Calculated properties

With DD-PBE0, we obtain for a-InGaZnO (In:Ga:Zn = 1:1:2) with one O atom replaced by Cl (mean value over the sites) (remark: a learned potential made the glass; not checked against measurements; the sites that gave a value needn't be typical) an energy change on filling the oxygen vacancy from ½Cl₂ (charge 0 before and +1 after, Fermi level at the conduction band edge, negative if favourable) of -1.36 eV.

With HISS, we obtain for Cl on O's site in amorphous In-Zn oxide (In:Zn = 1:3) (at an O site originally bonded to Zn at 2.02 Å, In at 2.11 Å, In at 2.11 Å, In at 2.45 Å) (remark: a learned potential made the glass; not checked against measurements; one site in one model) an energy change on filling the oxygen vacancy from ½Cl₂ (charge 0 before and +1 after, Fermi level at the conduction band edge, negative if favourable) of -1.79 eV and an energy change on filling the oxygen vacancy from ½Cl₂ (charge +2 before and +1 after, Fermi level at the conduction band edge, negative if favourable) of -1.34 eV.

With r2SCAN, we obtain for a-InGaZnO (In:Ga:Zn = 1:3:6) with one O atom replaced by F (parent site O, CN = 4: Ga (1.93 Å), Zn (1.96, 1.99, 2.05 Å)) (remark: a learned potential made the glass; not checked against measurements; one site in one model; includes a lasting rearrangement of the glass) an energy change on filling the oxygen vacancy from ½F₂ (charge 0 before and +1 after, Fermi level at the conduction band edge, negative if favourable) of -5.24 eV and an energy change on filling the oxygen vacancy from ½F₂ (charge +2 before and +1 after, Fermi level at the conduction band edge, negative if favourable) of -4.61 eV.

With DD-PBE0, we obtain for a-InGaZnO (In:Ga:Zn = 1:3:2) with one O atom replaced by Cl (O site, original bond lengths 1.85 Å (Ga), 2.09 Å (In), 2.09 Å (In)) (remark: a learned potential made the glass; not checked against measurements; one site in one model) an energy change on filling the oxygen vacancy from ½Cl₂ (charge 0 before and +1 after, Fermi level at the conduction band edge, negative if favourable) of -0.50 eV.

Calculations on the N_O defect in a-In-Ga-O (In/Ga = 1/5) (averaged across 6 sites where the replaced O has 3 Ga neighbours) with HSE06 (remark: a learned potential made the glass; not checked against measurements, and a related check on crystals missed) yield an energy change on filling the oxygen vacancy from ½N₂ (charge 0 before and -1 after, Fermi level at the conduction band edge, negative if favourable) of -0.58 eV.

With HSE06 (relaxed in HSE06), we obtain for the F_O defect in a-In-Zn-O (In/Zn = 1/2) (O site, originally CN = 4 with r(Zn–O) = 1.96, 2.03 Å and r(In–O) = 2.06, 2.46 Å) (remark: a learned potential made the glass; not checked against measurements; one site in one model) an energy change on filling the oxygen vacancy from ½F₂ (charge 0 before and +1 after, Fermi level at the conduction band edge, negative if favourable) of -4.20 eV and an energy change on filling the oxygen vacancy from ½F₂ (charge +2 before and +1 after, Fermi level at the conduction band edge, negative if favourable) of -6.14 eV.